S3 Te1 W2 (P2/m), neutral sulfur-site vacancy (VS) (site 2 of 3), 24-atom host supercell by DD-r²SCANH -> computed widest band gap in the vicinity of the Fermi level 0.702 eV, computed gap between the highest occupied and lowest unoccupied levels 0.702 eV
As1 F1 Hf1 O4 (C2/m) by M06-SX -> computed widest band gap in the vicinity of the Fermi level 7.461 eV, computed gap between the highest occupied and lowest unoccupied levels 7.461 eV
CdZn3S2Se2 (P-4m2) by DD-r²SCANH -> computed widest band gap in the vicinity of the Fermi level 2.844 eV, computed gap between the highest occupied and lowest unoccupied levels 2.844 eV
ZrSn2O6 (P-31m), neutral Sn vacancy, 27-atom cell by HSE -> computed widest band gap in the vicinity of the Fermi level 2.579 eV, computed gap between the highest occupied and lowest unoccupied levels 0.000 eV, net magnetic moment of the simulation cell (spin only) 4 Bohr magnetons, largest on-site spin moment 0.431 Bohr magnetons
Ba1 In2 Te4 (Cccm), iodine at the tellurium position (ITe) (site 1 of 2), 1 out of 16 by GGA-PBEsol -> computed widest band gap in the vicinity of the Fermi level 0.796 eV, computed gap between the highest occupied and lowest unoccupied levels 0.000 eV
Al2 N1 P1 (Cm), zinc at the aluminum position (ZnAl) (site 2 of 4), x_Zn = 16.7% by DFT-LDA -> computed widest band gap in the vicinity of the Fermi level 1.081 eV, computed gap between the highest occupied and lowest unoccupied levels 0.000 eV
Cu2 Ge1 Te4 Zn1 (I-4), cadmium at the zinc position (CdZn), 1 out of 4 by PBE0-1/3+SOC (remark: doubtful) -> computed widest band gap in the vicinity of the Fermi level 1.629 eV
F6 In1 Mn1 V1 (P312), neutral fluorine-site vacancy (v(F)), 27-atom host supercell by HSE (remark: doubtful) -> computed widest band gap in the vicinity of the Fermi level 2.119 eV
Ni1 O6 Sr1 Te1 (P312), neutral oxygen-site vacancy (VO), 27-atom host supercell by HSE -> computed widest band gap in the vicinity of the Fermi level 2.640 eV, computed gap between the highest occupied and lowest unoccupied levels 2.640 eV, net magnetic moment of the simulation cell (spin only) 2 Bohr magnetons, largest on-site spin moment 0.883 Bohr magnetons
tetragonal yttrium niobate, bismuth at the niobium position (BiNb), 1 out of 8 by DD-RSH-CAM -> computed widest band gap in the vicinity of the Fermi level 4.824 eV, computed gap between the highest occupied and lowest unoccupied levels 4.824 eV; vs experimental value: undoped YNbO4 (C2/c): band gap 4.1 eV
Ga4Se3S (P-6m2), Cd substituting for Ga (site 2 of 4), 3.12% Cd by HSE06+D3(BJ) (remark: doubtful: the moment doesn't fit the electron count, so bands are partly filled on this k-mesh) -> computed widest band gap in the vicinity of the Fermi level 1.638 eV, computed gap between the highest occupied and lowest unoccupied levels 0.000 eV, net magnetic moment of the simulation cell (spin only) 0.649 Bohr magnetons, largest on-site spin moment 0.079 Bohr magnetons
kesterite-type copper zinc germanium sulfide, lead at the zinc position (PbZn), 1 out of 5 by r²SCAN -> computed widest band gap in the vicinity of the Fermi level 1.028 eV, computed gap between the highest occupied and lowest unoccupied levels 1.028 eV; vs experimental value: undoped Cu2ZnGeS4 (kesterite, I-4): band gap 1.85 eV (direct)